Formula, Functional, Remark, Result
elementary step PF3* → PF2* + F* at the Al/Ni-terminated (110) surface of NiAl, harmonic transition-state theory on r²SCAN+rVV10//rev-vdW-DF2, the same calculation in rev-vdW-DF2 missed its lab check on barriers, "log10 of the forward rate constant in s⁻¹ (200 °C) 4.6; log10 of the forward rate constant in s⁻¹ (300 °C) 6.2; log10 of the forward rate constant in s⁻¹ (400 °C) 7.2; log10 of the backward rate constant in s⁻¹ (300 °C, per site at unit coverages) 4.8; log10 of the reaction probability per collision from the gas (300 °C) 0.0"
SiClI3_ads → SiI3_ads + Cl_ads on silicon-terminated NiSi2(111), harmonic transition-state theory on rev-vdW-DF2, "this method missed its lab check on barriers; a lower path, on which other bonds change too, may exist", "log10 of the forward rate constant in s⁻¹ (200 °C) 5.9; log10 of the forward rate constant in s⁻¹ (300 °C) 7.2; log10 of the forward rate constant in s⁻¹ (400 °C) 8.1; log10 of the backward rate constant in s⁻¹ (300 °C, per site at unit coverages) -4.0; log10 of the reaction probability per collision from the gas (300 °C) -4.4"
the reaction Ru(CH2C(CH)CH2)* → Ru* + CH2C(CH)CH2* on Al-terminated RuAl(100), harmonic transition-state theory on r²SCAN+rVV10//rev-vdW-DF2, the same calculation in rev-vdW-DF2 missed its lab check on barriers, "log10 of the forward rate constant in s⁻¹ (200 °C) 2.7; log10 of the forward rate constant in s⁻¹ (300 °C) 4.5; log10 of the forward rate constant in s⁻¹ (400 °C) 5.7; log10 of the backward rate constant in s⁻¹ (300 °C, per site at unit coverages) 6.6"
reaction AlCpCl2* → AlCl2* + (Cp)* on Al-terminated Al3Ta(110), harmonic transition-state theory on rev-vdW-DF2, this method missed its lab check on barriers; the saddle has no imaginary mode on a rigid slab, "log10 of the forward rate constant in s⁻¹ (200 °C) 6.5; log10 of the forward rate constant in s⁻¹ (300 °C) 7.6; log10 of the forward rate constant in s⁻¹ (400 °C) 8.4; log10 of the backward rate constant in s⁻¹ (300 °C, per site at unit coverages) 10.6; log10 of the reaction probability per collision from the gas (300 °C) 0.0"
the reaction Ru(C6H6)* → Ru* + C6H6* on Ru(0001), harmonic transition-state theory on rev-vdW-DF2, this method missed its lab check on barriers; DFT didn't follow the whole path, "log10 of the forward rate constant in s⁻¹ (200 °C) 5.4; log10 of the forward rate constant in s⁻¹ (300 °C) 6.4; log10 of the forward rate constant in s⁻¹ (400 °C) 7.1; log10 of the backward rate constant in s⁻¹ (300 °C, per site at unit coverages) 2.8"
elementary step *Si2H6 + *F → *SiH3SiH2 + *HF on the Si-terminated (011) surface of PtSi (b < a < c setting), harmonic transition-state theory on RPBE//rev-vdW-DF2, "only an estimate, as no saddle converged", "log10 of the forward rate constant in s⁻¹ (200 °C, per site at unit coverages) -1.0; log10 of the forward rate constant in s⁻¹ (300 °C, per site at unit coverages) 1.3; log10 of the forward rate constant in s⁻¹ (400 °C, per site at unit coverages) 2.9; log10 of the backward rate constant in s⁻¹ (300 °C, per site at unit coverages) 8.2"
decomposition of adsorbed SiClI to adsorbed SiCl and adsorbed I on silicon-terminated TiSi(210) (indexed with b < c < a), harmonic transition-state theory on RPBE//rev-vdW-DF2, -, "log10 of the forward rate constant in s⁻¹ (200 °C) 11.0; log10 of the forward rate constant in s⁻¹ (300 °C) 11.3; log10 of the forward rate constant in s⁻¹ (400 °C) 11.5; log10 of the backward rate constant in s⁻¹ (300 °C, per site at unit coverages) 12.6"
*CH2NH → *CH2N + *H over Ni(111), harmonic transition-state theory on RPBE//rev-vdW-DF2, -, "log10 of the forward rate constant in s⁻¹ (200 °C) 6.5; log10 of the forward rate constant in s⁻¹ (300 °C) 7.7; log10 of the forward rate constant in s⁻¹ (400 °C) 8.6; log10 of the backward rate constant in s⁻¹ (300 °C, per site at unit coverages) 2.7; log10 of the reaction probability per collision from the gas (300 °C) -6.6"